Computed values

- cubic GaP, vacant P site (VP), charge -3, atom: P with 4 Ga at 2.32 to 2.42 Å, 3.9 Å from the defect: r2SCAN (remark: metastable, as the same atoms form a lower defect; the vacancy's electrons may be shared out unevenly) Bader charge of P (ground state) -0.82 e, change in the Bader charge of P (from the perfect crystal) -0.02 e